Crystal & Symmetry & System & Functional & Remark & Sharvin conductance per unit width with E$_{F}$ shifted by -0.2 eV [G₀/nm] & Sharvin conductance per unit width with E$_{F}$ shifted by -0.1 eV [G₀/nm] & Sharvin conductance per unit width with E$_{F}$ shifted by +0.1 eV [G₀/nm] & Sharvin conductance per unit width with E$_{F}$ shifted by +0.2 eV [G₀/nm] \\
\hline
ditantalum nitride & P$\bar{3}$m1 & freestanding 0.71 nm (10$\bar{1}$0) film, atomic layers: 8, termination: Ta on both faces, as-cut spacing to next Ta layer: 0.89 Å, temperature: 300 K, transport direction: [1$\bar{2}$10] & RPBE on rescaled r²SCAN geometries & not checked against measurements; functionals differ widely on its moments & 8.54 & 8.92 & 6.18 & 6.31 \\